{"formula": "BaZn2V2O8", "sg": "P-3", "xc": "r2SCAN+U", "V/N [A^3/atom]": 16.8}
{"formula": "rock-salt SrO", "sg": "Fm-3m", "case": "F substitutional on O", "xc": "a hydrogen-like model (on r2SCAN's band mass)", "remark": "a hydrogen-like estimate", "HSE06 energy separation between the deepest defect level and the nearest band edge [eV]": 0.02, "HSE06 depth of the F donor level below the CBM [eV]": 0.02}
{"formula": "SrMgPd", "sg": "Pnma", "case": "(001) surface plane", "xc": "r2SCAN", "work function φ [eV]": 2.52}
{"formula": "La4N3", "sg": "R-3m", "xc": "a learned potential, on slabs that it relaxed and DFT didn't", "weighted surface energy ⟨γ⟩ from the Wulff construction (slabs optimised with an ML potential, not with DFT) [J/m^2]": 0.90, "fractional contribution of the dominant facet family to the Wulff surface area, using MLFF-relaxed rather than DFT-relaxed slabs [%]": 47, "flatness of the Wulff construction from slabs optimized with a machine-learned interatomic potential and not with DFT": 1.27, "equilibrium crystal shape (ECS) elongation from MLFF-relaxed slabs without DFT relaxation": 1, "sphericity Ψ of the Wulff construction from slabs optimized with a machine-learned interatomic potential and not with DFT": 0.89}